Simulation summary

WNbTa₂C₄ (R3m, rhombohedral), under +1.5% shear between [11̄00] and [112̄0] by GGA-PBEsol -> average nearest-neighbor distance ⟨dNN⟩ 2.191 Å, shortest bond length from C to its first coordination sphere 2.170 Å, maximum first-shell bond length around carbon 2.246 Å